Simulation summary

Task: estimate the LAK on r²SCAN geometries result for an In atom (bonded to 6 O; to 5 O without the defect; 3.97 Å from the defect) at an O vacancy (charge 0; the missing O was bonded to 2 In, 1 Ga and 1 Zn; nearest metals Ga at 2.2 Å, Zn at 2.2 Å, In at 2.3 Å, In at 2.6 Å and In at 3.0 Å) in a-InGaZnO (In:Ga:Zn = 2:1:1) (remark: such values missed their lab check, which had only other elements; a learned potential made the glass; includes a lasting rearrangement of the glass).
Answer: QCC C_Q for In-115 -231 MHz

Task: estimate the HSE06 on r²SCAN geometries result for an In atom (bonded to 5 O and 1 H; to 5 O without the defect; 2.28 Å from the defect) at interstitial H (charge -1; as H on metal; nearest metals In at 1.9 Å, In at 2.0 Å, In at 2.3 Å, Ga at 3.2 Å and In at 3.3 Å) in amorphous In-Ga mixed oxide with a molar In-to-Ga ratio of 2:1 (remark: such values missed their lab check, which had only other elements; a learned potential made the glass; usually not the lowest form at this charge).
Answer: QCC C_Q for In-115 357 MHz

Q: What does DFT (r2SCAN) give for an In atom (neighbours O at 2.11, 2.19, 2.19, 2.19 and 2.25 Å; H at 1.89 Å; nearest metal Ga at 3.07 Å; 1.89 Å from the defect) at an O vacancy holding one H (charge -1; as H on metal; the missing O was bonded to 2 In and 1 Ga; nearest metals In at 1.9 Å, In at 2.1 Å, Ga at 2.4 Å, Ga at 3.3 Å and Ga at 3.4 Å) in a-InGaZnO (In:Ga:Zn = 3:2:1) (remark: such values missed their lab check, which had only other elements; a learned potential made the glass; it may ionize in a larger cell; metals trap two of the electrons, and in HSE06 such forms are almost never as stable as charge +1)?
A: The QCC C_Q for In-115 is 150 MHz and the asymmetry parameter of the nuclear quadrupole interaction is 0.55.

Q: What does LAK on r²SCAN geometries give for an In atom (bonded to 5 O; 2.83 Å from the defect) at interstitial H (charge -1; as a hydroxyl; nearest metals In at 2.5 Å, In at 2.7 Å, In at 2.8 Å, In at 2.8 Å and In at 3.1 Å) in amorphous In-Zn mixed oxide with a molar In-to-Zn ratio of 1:1 (remark: such values missed their lab check, which had only other elements; a learned potential made the glass; it may ionize in a larger cell; metals trap two of the electrons, and in HSE06 such forms are almost never as stable as charge +1)?
A: The QCC C_Q for In-115 is 143 MHz.

Task: estimate the LAK on r²SCAN geometries result for an In atom (neighbours O at 2.15, 2.15, 2.16, 2.26, 2.30 and 2.37 Å; nearest metal Ga at 3.04 Å; 3.56 Å from the defect) at interstitial H (charge +1; as a hydroxyl; nearest metals Ga at 2.4 Å, Ga at 2.4 Å, In at 2.8 Å, In at 2.9 Å and Ga at 3.0 Å) in amorphous In-Ga mixed oxide with a molar In-to-Ga ratio of 1:1 (remark: such values missed their lab check, which had only other elements; a learned potential made the glass; includes a lasting rearrangement of the glass).
Answer: QCC C_Q for In-115 129 MHz and asymmetry parameter of the nuclear quadrupole interaction 0.84

Task: estimate the DFT (r2SCAN) result for an In atom (neighbours O at 2.09, 2.15, 2.15, 2.19, 2.20 and 2.22 Å; nearest metal In at 3.07 Å; 2.77 Å from the defect) at interstitial H (charge +1; as a hydroxyl; nearest metals In at 2.6 Å, In at 2.6 Å, In at 2.6 Å, In at 2.8 Å and Zn at 2.8 Å) in amorphous In-Zn mixed oxide with a molar In-to-Zn ratio of 5:1 (remark: such values missed their lab check, which had only other elements; a learned potential made the glass; includes a lasting rearrangement of the glass).
Answer: QCC C_Q for In-115 -126 MHz and asymmetry parameter of the nuclear quadrupole interaction 0.62

Q: What does r²SCAN with semicore states give for an In atom (bonded to 5 O at 2.08 to 2.28 Å) in a-InGaZnO (In:Ga:Zn = 1:3:6) (defect-free, quenched sample 8) (remark: such values missed their lab check, which had only other elements; a learned potential made the glass)?
A: The QCC C_Q for In-115 is 104 MHz.

Task: estimate the DFT (r2SCAN) result for an In atom (bonded to 6 O; 2.63 Å from the defect) at interstitial H (charge -1; as a hydroxyl; nearest metals Zn at 2.5 Å, In at 2.6 Å, In at 2.8 Å, In at 2.9 Å and In at 3.3 Å) in a-InGaZnO (In:Ga:Zn = 10:1:1) (remark: such values missed their lab check, which had only other elements; a learned potential made the glass; it may ionize in a larger cell; metals trap two of the electrons, and in HSE06 such forms are almost never as stable as charge +1; the sign means little, as η is near 1).
Answer: QCC C_Q for In-115 -325 MHz and asymmetry parameter of the nuclear quadrupole interaction 0.91

Q: What does r²SCAN with semicore states give for an In atom (bonded to 6 O at 2.12 to 2.42 Å) in glassy In₂O₃ (defect-free, quenched sample 6) (remark: such values missed their lab check, which had only other elements; a learned potential made the glass)?
A: The QCC C_Q for In-115 is 164 MHz.

Task: estimate the LAK on r²SCAN geometries result for an In atom (bonded to 6 O at 2.09 to 2.36 Å) in amorphous In-Zn mixed oxide with a molar In-to-Zn ratio of 2:1 (defect-free, quenched sample 5) (remark: such values missed their lab check, which had only other elements; a learned potential made the glass).
Answer: QCC C_Q for In-115 200 MHz

Q: What does HSE06 on r²SCAN geometries give for an In atom (bonded to 6 O; 3.59 Å from the defect) at an O vacancy (charge +2; the missing O was bonded to 2 In and 2 Ga; nearest metals Ga at 2.0 Å, Ga at 2.1 Å, In at 2.6 Å, In at 2.7 Å and In at 3.6 Å) in amorphous In-Ga mixed oxide with a molar In-to-Ga ratio of 3:1 (remark: such values missed their lab check, which had only other elements; a learned potential made the glass; the sign means little, as η is near 1)?
A: The QCC C_Q for In-115 is -137 MHz.

Q: What does LAK on r²SCAN geometries give for an In atom (bonded to 6 O; 3.69 Å from the defect) at an O vacancy holding two H (charge 0; as two H on metals; the missing O was bonded to 2 In and 2 Zn; nearest metals In at 2.1 Å, Zn at 2.2 Å, Zn at 2.4 Å, In at 2.8 Å and Zn at 3.0 Å) in amorphous In-Zn mixed oxide with a molar In-to-Zn ratio of 1:2 (remark: such values missed their lab check, which had only other elements; a learned potential made the glass; includes a lasting rearrangement of the glass; the sign means little, as η is near 1)?
A: The QCC C_Q for In-115 is 193 MHz.

Task: estimate the LAK on r²SCAN geometries result for an In atom (bonded to 5 O at 2.07 to 2.21 Å) in amorphous In-Ga-Zn oxide (In:Ga:Zn = 4:1:1) (defect-free, quenched sample 5) (remark: such values missed their lab check, which had only other elements; a learned potential made the glass).
Answer: QCC C_Q for In-115 234 MHz

Task: estimate the DFT (r2SCAN) result for an In atom (bonded to 5 O; 2.73 Å from the defect) at interstitial H (charge +1; as a hydroxyl; nearest metals Zn at 2.5 Å, Ga at 2.5 Å, Zn at 2.5 Å, In at 2.7 Å and In at 2.7 Å) in amorphous In-Ga-Zn oxide (In:Ga:Zn = 2:1:2) (remark: such values missed their lab check, which had only other elements; a learned potential made the glass; includes a lasting rearrangement of the glass).
Answer: QCC C_Q for In-115 148 MHz and asymmetry parameter of the nuclear quadrupole interaction 0.58

Q: What does LAK on r²SCAN geometries give for an In atom (bonded to 5 O; 2.98 Å from the defect) at interstitial H (charge -1; as a hydroxyl; nearest metals In at 2.4 Å, In at 2.7 Å, In at 2.7 Å, In at 3.0 Å and Ga at 3.2 Å) in a-InGaZnO (In:Ga:Zn = 3:1:1) (remark: such values missed their lab check, which had only other elements; a learned potential made the glass; the structure isn't a minimum in HSE06; it may ionize in a larger cell; metals trap two of the electrons, and in HSE06 such forms are almost never as stable as charge +1)?
A: The QCC C_Q for In-115 is 210 MHz.

Q: What does r²SCAN with semicore states give for an In atom (bonded to 6 O at 2.14 to 2.35 Å) in amorphous In-Ga-Zn oxide (In:Ga:Zn = 5:1:6) (defect-free, quenched sample 6) (remark: such values missed their lab check, which had only other elements; a learned potential made the glass)?
A: The QCC C_Q for In-115 is -90 MHz.

Task: estimate the HSE06 on r²SCAN geometries result for an In atom (bonded to 6 O; to 7 O without the defect; 2.38 Å from the defect) at an O vacancy (charge +2; the missing O was bonded to 2 In and 2 Ga; nearest metals Ga at 2.3 Å, In at 2.4 Å, Ga at 2.4 Å, In at 2.4 Å and Ga at 3.3 Å) in amorphous In-Ga mixed oxide with a molar In-to-Ga ratio of 1:2 (remark: such values missed their lab check, which had only other elements; a learned potential made the glass).
Answer: QCC C_Q for In-115 131 MHz

Task: estimate the HSE06 on r²SCAN geometries result for an In atom (bonded to 6 O; 2.50 Å from the defect) at interstitial H (charge -1; as a hydroxyl; nearest metals Zn at 2.3 Å, In at 2.5 Å, Zn at 2.6 Å, In at 2.8 Å and In at 2.8 Å) in amorphous In-Ga-Zn oxide (In:Ga:Zn = 2:1:3) (remark: such values missed their lab check, which had only other elements; a learned potential made the glass; it may ionize in a larger cell; metals trap two of the electrons, and in HSE06 such forms are almost never as stable as charge +1; the sign means little, as η is near 1).
Answer: QCC C_Q for In-115 73 MHz

Q: What does DFT (r2SCAN) give for an In atom (bonded to 4 O; 2.52 Å from the defect) at two interstitial H from a split H2 (charge 0; as one H on metal and a hydroxyl; the metals nearest to either H are Zn at 1.9 Å, In at 1.9 Å, Ga at 2.4 Å, In at 2.5 Å and Zn at 3.2 Å) in a-InGaZnO₄ at a low density of 4.75 g/cm³ (remark: such values missed their lab check, which had only other elements; a learned potential made the glass; the sign means little, as η is near 1)?
A: The QCC C_Q for In-115 is -326 MHz and the asymmetry parameter of the nuclear quadrupole interaction is 1.

Q: What does LAK on r²SCAN geometries give for an In atom (with a share of the trapped electrons; neighbours O at 2.17, 2.20, 2.34, 2.41 and 2.56 Å; nearest metal In at 3.03 Å; 1.94 Å from the defect) at an O vacancy (charge 0; the missing O was bonded to 2 In, 1 Ga and 1 Zn; nearest metals In at 1.7 Å, In at 1.9 Å, Zn at 2.6 Å, Ga at 3.2 Å and Ga at 3.3 Å) in a-InGaZnO (In:Ga:Zn = 5:1:3) (remark: such values missed their lab check, which had only other elements; a learned potential made the glass)?
A: The QCC C_Q for In-115 is -204 MHz and the asymmetry parameter of the nuclear quadrupole interaction is 0.63.

Task: estimate the LAK on r²SCAN geometries result for an In atom (bonded to 5 O and 1 H; to 5 O without the defect; 2.10 Å from the defect) at an O vacancy holding two H (charge 0; as two H on metals; the missing O was bonded to 4 In; nearest metals In at 2.1 Å, In at 2.2 Å, In at 2.5 Å, In at 2.5 Å and Ga at 3.6 Å) in a-InGaZnO (In:Ga:Zn = 3:1:2) (remark: such values missed their lab check, which had only other elements; a learned potential made the glass).
Answer: QCC C_Q for In-115 209 MHz

Task: estimate the r²SCAN with semicore states result for an In atom (bonded to 6 O at 2.18 to 2.28 Å) in a-InGaZnO (In:Ga:Zn = 1:2:1) (defect-free, quenched sample 6) (remark: such values missed their lab check, which had only other elements; a learned potential made the glass).
Answer: QCC C_Q for In-115 171 MHz

Task: estimate the DFT (r2SCAN) result for an In atom (bonded to 5 O; to 6 O without the defect; 2.67 Å from the defect) at an O vacancy (charge +2; the missing O was bonded to 2 In, 1 Ga and 1 Zn; nearest metals In at 2.1 Å, Zn at 2.3 Å, Ga at 2.5 Å, In at 2.7 Å and In at 3.4 Å) in a-InGaZnO (In:Ga:Zn = 4:2:3) (remark: such values missed their lab check, which had only other elements; a learned potential made the glass).
Answer: QCC C_Q for In-115 306 MHz and asymmetry parameter of the nuclear quadrupole interaction 0.26

Task: estimate the LAK on r²SCAN geometries result for an In atom (bonded to 5 O; to 6 O without the defect; 2.38 Å from the defect) at an O vacancy holding two H (charge +2; as one H on metal and a hydroxyl; the missing O was bonded to 1 In, 1 Ga and 2 Zn; nearest metals Zn at 1.9 Å, Zn at 2.0 Å, Ga at 2.2 Å, In at 2.4 Å and Ga at 3.5 Å) in amorphous In-Ga-Zn oxide (In:Ga:Zn = 1:4:1) (remark: such values missed their lab check, which had only other elements; a learned potential made the glass; the structure isn't a minimum in HSE06).
Answer: QCC C_Q for In-115 269 MHz